{"formula": "substitutional Cu on one Al site 2.8 Å below the Al-terminated RuAl(100) surface", "xc": "RPBE on rescaled rev-vdW-DF2 geometries", "remark": "the same calculation in rev-vdW-DF2 missed its lab check on pure metals", "reaction energy ΔE for host + Cu(s) → Cu-substituted host + Al(s) [eV]": 2.07, "ΔE_seg (this site minus the equivalent site at 5.8 Å depth) [eV]": -0.23}
{"formula": "Si-terminated C54-TiSi2(111) with one outermost-layer Si atom replaced by Rh", "case": "unit cell with a < b < c", "xc": "rev-vdW-DF2", "remark": "this method missed its lab check on pure metals; the clean surface is partly reconstructed", "reaction energy ΔE for host + Rh(s) → Rh-substituted host + Si(s) [eV]": 0.41, "ΔE_seg (this site minus the equivalent site at 4.4 Å depth) [eV]": -0.11}
{"formula": "substitutional Ti at a site 5.2 Å below the Rh(110) surface", "xc": "RPBE on rescaled rev-vdW-DF2 geometries", "remark": "the same calculation in rev-vdW-DF2 missed its lab check on pure metals", "reaction energy ΔE for host + Ti(s) → Ti-substituted host + Rh(s) [eV]": -2.42}
{"formula": "Ge in place of one Si atom 1.9 Å below the Si-terminated NbSi2(10-12) surface", "xc": "r2SCAN+rVV10 on rescaled rev-vdW-DF2 geometries", "remark": "the same calculation in rev-vdW-DF2 missed its lab check on pure metals", "reaction energy ΔE for host + Ge(s) → Ge-substituted host + Si(s) [eV]": 0.47, "ΔE_seg (this site minus the equivalent site at 4.1 Å depth) [eV]": 0.09}